Calculated properties

| compound | space group | case | theory | remark | result |
|---|---|---|---|---|---|
| amorphous SiO2 with 4.1 Si-CH3 per nm² | - | one impact of a neutral 50 eV Ar atom, incident along the normal, on a line that passes 0.98 Å from H 1.2 Å above the top and 1.54 Å from H 1.4 Å above the top, slab at 0 K | r²SCAN molecular dynamics | the total energy wasn't well conserved; one trajectory, not a mean; a learned potential made the glass | greatest recoil energy of any of the slab's O atoms 3.57 eV; greatest recoil energy of any of the slab's Si atoms 1.84 eV; greatest recoil energy of any of the slab's C atoms 6.18 eV; greatest recoil energy of any of the slab's H atoms 1.54 eV |
| 4H-SiC | P63mc | S on C's site next to a vacancy of Si, 4H polytype, charge -2, Cs symmetry, atom: the defect's S, with 3 Si as neighbours | RPBE at r²SCAN's lattice | - | single-atom (Einstein) wavenumber (stiffest axis, with all other atoms held) 388 cm-1 |
| NbSi₂ | P6₂22, #180 | isolated 1.1 nm thick (0001) slab, 5-atomic-layer-thick film | r2SCAN meta-GGA | not checked against measurements | excess energy over the bulk crystal (0 K) 0.399 eV/atom; excess energy per nominal surface area (0 K) 2.39 J/m² |
| an O vacancy in amorphous Ga-Zn oxide (Ga:Zn = 1:5) | - | mean over samples | HSE06 + transition-state theory with r²SCAN prefactors | a learned potential made the glass; not checked against measurements | log10 of the defect's diffusivity in cm²/s (at 100 °C, Fermi level at the conduction band minimum, with trapping at charge 0) -24.8 |
| Ge dangling bond back-bonded to three Ge atoms near the Al₂O₃/Ge(001) interface | - | 0.6 Å into the Ge from interface 2, the lower (001) face of Ge against Al2O3, total charge 0, reaction: Ge• + HCl → Ge-Cl + H | r²SCAN+rVV10 | one path at one site in one model; not checked against measurements | reaction energy from separated reactants to separated products 1.60 eV |
| zircon (ZrSiO₄) | - | Pt in an interstitial position (Ptᵢ) | HSE06 hybrid DFT | a further charge may be stable; a lower state may be missing; this method missed its lab check | highest stable charge 4 e |
| V_O near the interface of orthorhombic Hf₀.₅Zr₀.₅O₂ with its (100) face on amorphous Al₂O₃ | - | 2.3 Å into the amorphous Al2O3 from interface 1, total charge 0, reaction: the O vacancy + H2 → 2 H on its cations | r2SCAN meta-GGA | one path at one site in one model; only H's modes are counted; not checked against measurements | zero-point correction to the forward barrier (with hydrogen) -0.061 eV; zero-point correction to the forward barrier (with deuterium) -0.043 eV; zero-point correction to the reverse barrier (with hydrogen) -0.034 eV; zero-point correction to the reverse barrier (with deuterium) -0.024 eV; zero-point correction to the reaction energy (with hydrogen) -0.027 eV; zero-point correction to the reaction energy (with deuterium) -0.019 eV |
| zinc-blende-type AlN alloyed with Li and Ta at cation fractions of 16.7% and 16.7%, respectively | - | cell and ions relaxed to zero stress, single Al₃₂Li₈Ta₈N₄₈ SQS cell | DFT-LDA | not checked against measurements | energy relative to the wurtzite phase 55.4 meV per formula unit |
| layered hexagonal (held flat) AlN with Zn on 16.7% of the cation sites and Zr on 16.7% of the cation sites | - | clamped to the wurtzite phase's (0001) plane at -3% biaxial strain, one quasi-random Al32Zn8Zr8N48 cell | r²SCAN+rVV10 | - | effective coordination number of Al 3.3; mean bond length of Al 1.796 Å; effective coordination number of Zn 3.2; mean bond length of Zn 1.907 Å; effective coordination number of Zr 3.9; mean bond length of Zr 2.027 Å |
| amorphous multicomponent oxide with In, Ga and Zn cations in a mole ratio of 4:1:1 | - | H atom (of a hydroxyl; nearest O at 0.971 and 2.30 Å; its O has Ga at 1.93 Å (which has 5 O), In at 2.25 Å (6 O)) at interstitial H (charge +1; as a hydroxyl; nearest metals Ga at 2.3 Å, Ga at 2.6 Å, In at 2.7 Å, Zn at 3.2 Å and In at 3.2 Å) | r2SCAN meta-GGA | such values missed their lab check, which had only other elements; a learned potential made the glass | quadrupole coupling C_Q of ²H 0.283 MHz; field-gradient asymmetry η 0.08 |
| AlN | - | Mg–Mg complex (Mg_Al–Mg_Al), q = -1, S = 1/2, approximate Cs symmetry | r²SCAN on HSE06 geometries | - | net spin on all the Al atoms 0.00 electrons; net spin on all the Mg atoms 0.03 electrons; net spin on all the N atoms 0.98 electrons |
| a-Ga-Zn-O (cation ratio Ga:Zn = 1:1) | - | Ga atom (bonded to 5 O; 3.19 Å from the defect) at an O vacancy with one H 2.4 Å away (charge -1; as H on metal; the missing O was bonded to 1 Ga and 2 Zn; the metals nearest to the vacant site are Ga at 1.4 Å, Zn at 1.6 Å, Zn at 1.7 Å, Ga at 3.3 Å and Ga at 3.4 Å) | HSE06 on r²SCAN geometries | such values missed their lab check; a learned potential made the glass; metals trap two of the electrons | quadrupole coupling C_Q of ⁷¹Ga 19.9 MHz |
| amorphous In-Ga-Zn oxide (In:Ga:Zn = 1:3:6) | - | Ga atom (bonded to 4 O; 3.60 Å from the defect) at an O vacancy with one H 2.3 Å away (charge -1; as H on metal; the missing O was bonded to 1 Ga and 3 Zn; the metals nearest to the vacant site are Ga at 1.5 Å, Zn at 1.7 Å, Zn at 1.7 Å, Zn at 2.6 Å and In at 3.4 Å) | LAK on r²SCAN geometries | such values missed their lab check; a learned potential made the glass; metals trap two of the electrons, and in HSE06 such forms are almost never as stable as charge +1 | quadrupole coupling C_Q of ⁷¹Ga -11.8 MHz |
| the reaction CCHCHCHCC* → CHCHCHC* + C2* on Si-terminated TiSi(210) (axes b < c < a) | - | - | harmonic transition-state theory on RPBE//rev-vdW-DF2 | a much lower path may exist | log10 of the forward rate constant in s⁻¹ (200 °C) -4.5; log10 of the forward rate constant in s⁻¹ (300 °C) -1.4; log10 of the forward rate constant in s⁻¹ (400 °C) 0.7; log10 of the backward rate constant in s⁻¹ (300 °C, per site at unit coverages) -0.2 |
| ZrN | Fm-3m | O trapped at a vacancy of N | RPBE on rescaled r²SCAN geometries | not checked against measurements | log10 of the vacancies per host atom needed to trap half of the O (100 °C) -53.0; log10 of the vacancies per host atom needed to trap half of the O (400 °C) -29.7; log10 of the vacancies per host atom needed to trap half of the O (800 °C) -18.9 |
| monoclinic ZrO2 | P21/c | Nb on Zr's site next to Si on Zr's site, charge -1, spin 1, about C1 symmetry, nucleus: O with 3 Zr at 2.14 to 2.22 Å and 1 Nb at 2.21 Å, 2.21 Å from the atom with the most spin | HSE06 hybrid DFT | - | isotropic ¹⁷O hyperfine coupling a 0.91 MHz; axial ¹⁷O hyperfine coupling b (A∥ = a + 2b) -2.37 MHz; quadrupole coupling eQVzz/h of ¹⁷O -1.07 MHz; field-gradient asymmetry η 0.27; net spin on the atom (in its Voronoi cell) 0.053 electrons; net p spin on the atom (in its PAW sphere) 0.007 electrons |
| bare cubic TaN(100), distorted | - | C atom (in CH3; bonded to 3 H, and to Ta of the surface) of reacted CH3F (split into CH3 (on Ta) and F (on Ta)), coverage 0.65 per nm² | PBEsol ΔSCF on r²SCAN+rVV10 geometries | not checked against measurements; the thin slab distorts; the surface is metastable, as it has a lower form; the slab is probably too thin, so it may be 0.4 eV off; other products may be lower | core-level C 1s binding-energy shift (relative to C bonded to 3 H and F in gaseous CH3F, after adding the adsorbate-free surface's work function) -6.91 eV |
| amorphous In-Ga-Zn oxide (In:Ga:Zn = 5:1:6) | - | O atom (bonded to 3 In and 1 Zn; 3.13 Å from the defect) at an O vacancy holding two H (charge +2; as one H on metal and a hydroxyl; the missing O was bonded to 2 In and 1 Ga; nearest metals Ga at 1.8 Å, In at 2.3 Å, In at 2.4 Å, Zn at 3.4 Å and Zn at 3.7 Å) | r2SCAN meta-GGA | such values missed their lab check; a learned potential made the glass | quadrupole coupling C_Q of ¹⁷O -2.80 MHz; field-gradient asymmetry η 0.33 |
| clean (0001) surface of ruthenium | - | C atom (in CO; bonded to O, and to Ru of the surface) of the adsorbed product of the step W(CO)6 → W(CO)5* + CO*, surface coverage 0.99 nm⁻² | r²SCAN on r²SCAN+rVV10 geometries | the product may have lower forms | Bader charge of C (ground state) 0.91 e; Bader charge of C (with the core hole, counting its charge) 0.22 e; adsorbate's gain of Bader electrons with the core hole (which overstates the charge transfer) 1.11 |
| GaP | - | Mg–Mg complex (Mg_Ga–Mg_Ga), charge -1, spin 1/2, about C2v symmetry, nucleus: Ga with 4 P at 2.33 to 2.37 Å, 4.47 Å from the atom with the most spin, mean of 4 alike | HSE06 hybrid DFT | probably depends on the cell's size | net spin on the atom (in its Voronoi cell) -0.002 electrons; net s spin on the atom (in its PAW sphere) -0.001 electrons; net p spin on the atom (in its PAW sphere) -0.002 electrons; net d spin on the atom (in its PAW sphere) 0.003 electrons |
| ZnO | - | B in an interstitial position (Bᵢ), net charge +3 per defect, number density 1 x 10^20/cm^3, scattering by free charge carriers excluded | HSE06 (partly with r²SCAN force constants) + T-matrix and Boltzmann transport | the same calculation in r2SCAN missed its lab check on dopants that give free carriers; the defect's scattering is probably a little low; the longest shear waves are probably too slow; rough, as an atom is too loosely held to be harmonic | mean phonon-defect scattering rate (0.5 THz) 0.47 ns⁻¹; mean phonon-defect scattering rate (1 THz) 170 ns⁻¹ |
| cubic Y2O3 | Ia-3 | F on O's site next to Zr on Y's site, charge +1, spin 1/2, on the Y site with 6 O at a mean 2.28 Å, about C1 symmetry, nucleus: Y with 6 O at 2.25 to 2.34 Å, 3.48 Å from the atom with the most spin | HSE06 hybrid DFT | hardly checked against measurements for such a metal; the isotropic part lacks core polarization | isotropic ⁸⁹Y hyperfine coupling a -7.36 MHz; axial ⁸⁹Y hyperfine coupling b (A∥ = a + 2b) -0.31 MHz |
| rhombohedral Bi₂Se₃ | R3̄m, #166 | Au-on-Bi substitution (Au_Bi) | r²SCAN+rVV10 | - | Bader charge of the Au atom (defect charge +2) 0.19 e; Bader charge of the Au atom (defect charge 0) 0.21 e; Bader charge of the Au atom (defect charge -2) 0.01 e |
| a-SiO₂-coated MoS₂ monolayer | - | Si atom (bonded to 3 O at 1.62 to 1.66 Å and 1 Si at 2.35 Å; 1.6 Å from the defect's centre; 3.1 Å into the amorphous SiO2 from the interface) at an O vacancy (charge 0; 1.8 Å into the amorphous SiO2 from the interface) in a stack | r²SCAN ΔSCF on HSE06+D3(BJ) geometries | atoms' shifts narrowly missed their lab check; one small model of the interface; the frozen core made Si's shifts 12% too large in test molecules | core-level Si 2p binding-energy shift (relative to the same atom without the defect) -0.86 eV |